With r²SCAN+U, we obtain for LaYMn2O6 [R3] a largest local moment of 3.80 μB, a saturation magnetic polarisation Js of 0.79 T and an energy by which FM order is favored over the best competing order of 63 meV per magnetic atom. Calculations on Tl3Fe2Br2Cl7 [C2/m] with r²SCAN+U+rVV10 yield a largest local moment of 3.93 μB, a saturation magnetic polarisation Js of 0.00 T and an energy by which FM order is favored over the best competing order of -73.6 meV per magnetic atom. With r²SCAN+U, we obtain for orthorhombic EuCrO3 a largest local moment of 6.07 μB, a saturation magnetic polarisation Js of 0.00 T and an energy by which FM order is favored over the best competing order of -9 meV per magnetic atom. Calculations on K3Cu4Co2S6 [C2/m] with r2SCAN yield a largest local moment of 2.18 μB, a saturation magnetic polarisation Js of 0.00 T, an absolute spin polarisation at the Fermi level of 0.0 % and an energy by which FM order is favored over the best competing order of -32.3 meV per magnetic atom. Calculations on Cs2TlCrF6 [Fm-3m] with r²SCAN+U (remark: the magnetic order is undecided) yield a largest local moment of 2.42 μB, a saturation magnetic polarisation Js of 0.00 T and an energy by which FM order is favored over the best competing order of 0.0 meV per magnetic atom. With r²SCAN+U, we obtain for MnO(OH) [P1] a largest local moment of 3.42 μB, a saturation magnetic polarisation Js of 0.00 T and an energy by which FM order is favored over the best competing order of -7.3 meV per magnetic atom. With r2SCAN, we obtain for Th3Mn2Co2Si4 [Immm] a largest local moment of 3.53 μB, a saturation magnetic polarisation Js of 0.00 T, an absolute spin polarisation at the Fermi level of 0.0 % and an energy by which FM order is favored over the best competing order of -129.3 meV per magnetic atom. With r2SCAN, we obtain for CoB [I41/amd] a largest local moment of 0.34 μB, a saturation magnetic polarisation Js of 0.23 T, an absolute spin polarisation at the Fermi level of 26 % and an energy by which FM order is favored over the best competing order of 6.6 meV per magnetic atom. With r²SCAN+U, we obtain for Cs3K2Ni3F11 [P4mm] a largest local moment of 1.74 μB, a saturation magnetic polarisation Js of 0.00 T and an energy by which FM order is favored over the best competing order of -44 meV per magnetic atom. Calculations on Ca5Mn2AgBi5 [C2] with r²SCAN+rVV10 yield a largest local moment of 4.14 μB, a saturation magnetic polarisation Js of 0.00 T and an energy by which FM order is favored over the best competing order of -64.6 meV per magnetic atom. Calculations on Ti3Cr3SbAs2 [P-62m] with r2SCAN yield a largest local moment of 2.92 μB, a saturation magnetic polarisation Js of 0.55 T, an absolute spin polarisation at the Fermi level of 34 % and an energy by which FM order is favored over the best competing order of 80 meV per magnetic atom. Calculations on ScMn6Ga2Sn4 [P6/mmm] with r2SCAN (remark: the magnetic order is undecided) yield a largest local moment of 3.66 μB, a saturation magnetic polarisation Js of 1.03 T, an absolute spin polarisation at the Fermi level of 26 % and an energy by which FM order is favored over the best competing order of 0.0 meV per magnetic atom.